Simulation summary

| compound | space group | case | measured | functional | remark | result |
|---|---|---|---|---|---|---|
| C28H30O2S2 | P-1 | - | - | DD-r2SCANH | - | calculated E_gap 2.77 eV |
| thoreaulite (Ta2SnO6) | - | -4.5% (010) biaxial strain, out-of-plane dimension fixed | - | HSE06 | - | calculated minimum direct energy gap 2.795 eV; harmonic average of the effective mass of holes over crystal directions 0.877 m0; average of the two in-plane principal stresses (tension taken as positive) -14.99 GPa |
| Sr2LuFeO6 (strontium lutetium iron oxide) | #225 | - | - | HSE06 | - | calculated E_gap 1.81 eV |
| La2SiO5 | #15 | - | - | HSE06 | - | CBM effective mass 0.68 m0 |
| intermetallic Ag4Cu3Al | #139 | +1.2% uniaxial deformation along [001] | - | LDA | - | calculated E_gap 0.00 eV |
| Pb2HfSnO6 | Fm-3m | - | - | LDA | - | formation enthalpy -2.29 eV atom⁻¹ |
| C7H4BrNSe | #4 | - | - | r2SCAN+D3(BJ) | - | formation enthalpy 0.08 eV atom⁻¹ |
| BaPtIrSi2 (barium platinum iridium silicide) | #119 | - | - | LDA | - | density of electronic states g(E) within roughly 0.2 eV on either side of the Fermi level 0.426 states/eV per atom |
| As4GeS8 | F-43m | at 4.5 GPa | - | HSE06 | - | absorption edge at α = 10 μm⁻¹ 2.331 eV; R(589 nm) 35.60 %; RI at 589 nm 3.957; extinction coefficient κ (λ = 589 nm) 0.068; RI at 193 nm 1.878; extinction coefficient κ (λ = 193 nm) 2.243 |
| Pt2Se3 (platinum selenide) | #166 | - | - | r2SCAN+rVV10 | - | density of electronic states g(E) within roughly 0.2 eV on either side of the Fermi level 0.241 states/eV per atom |
| Ag2HgSiS2Te2 | #5 | - | - | TASK | - | CBM effective mass 0.20 m0 |
| tetragonal Cu2CdGeSe4 | - | -1.2% uniaxial deformation along [110] | unstrained Cu2CdGeSe4 (α, stannite type, I-42m): band gap 1.29 eV | r2SCAN | doubtful: the gap is so narrow that the bands may be crossed or inverted | calculated minimum direct energy gap 0.138 eV |